When Bi2Cu2O2SeS in P4mm is calculated with r2SCAN meta-GGA, the highest polar LO phonon frequency is 504 cm-1. When SrHfN2 in P4/nmm is calculated with r2SCAN meta-GGA, the high-frequency edge of the phonon DOS is 791 cm-1, the maximum longitudinal phonon frequency at the Gamma point is 775 cm-1, the mean vibrational frequency is 302 cm-1, the first-moment Debye temperature is 580 K, the widest phononic band gap is 0 cm-1 and the phonon zero-point energy E_ZP is 56.2 meV atom⁻¹. When BaGeIrO₆ in #149 (at a temperature of 300 K) is calculated with r2SCAN meta-GGA, the a-axis lattice thermal conductivity of a single 100 nm grain is 4.9 W/(m·K), the single-grain lattice thermal conductivity κ_l (b axis, 100 nm grain) is 4.9 W/(m·K) and the lattice thermal conductivity along the c axis within a single 100 nm grain is 2.3 W/(m·K). We ran r2SCAN+rVV10 on Ta3SBr7 in Cm and found that its formation energy relative to the convex hull is 0.0 meV atom⁻¹, its cohesive energy is 4.59 eV/atom, its calculated density is 6.85 g/cc and its energy of formation including the spin-orbit interaction is -1.088 eV/atom. When the indium tin sulfide In₂Sn₃S₇ in #11 is calculated with r2SCAN meta-GGA, the avg. on-site spring constant k of In is 120 N/m, the avg. on-site spring constant k of Sn is 86 N/m and the avg. on-site spring constant k of S is 98 N/m. When BaGaGeH in #156 is calculated with r2SCAN meta-GGA, the electronic dielectric constant is 15.5, the ε_ionic is 5.74, the real part of the refractive index is 3.94, the linear birefringence is 0.958, the reflectance in the transparent region below the gap is 0.355 and the electronic dipole polarizability is 16.8 Å³ per formula unit. We ran r2SCAN meta-GGA on 6H-Ba₃CaIr₂O₉ in #15 and found that its DOS at E_F with SOC is 0.52 per eV per atom. When gallium(III) phosphide is calculated with r2SCAN meta-GGA, the one-dimensional √⟨u²⟩ for P at 0 K is 4.6 pm, the one-dimensional √⟨u²⟩ for P at 300 K is 7.9 pm, the one-dimensional √⟨u²⟩ for Ga at 0 K is 4.2 pm and the one-dimensional √⟨u²⟩ for Ga at 300 K is 8.4 pm.